Computed values

AlSb (aluminum antimonide), substitutional Sr impurity at the Al site (Sr_Al) by r²SCAN+rVV10 → d_NN(Sr–Sb) at q = +1 3.12 angstrom, displacement of Sr from the lattice site in charge state +1 1.37 angstrom, d_NN(Sr–Sb) at q = 0 3.03 angstrom, displacement of Sr from the lattice site in charge state 0 1.19 angstrom, d_NN(Sr–Sb) at q = -1 3.05 angstrom, displacement of Sr from the lattice site in charge state -1 1.13 angstrom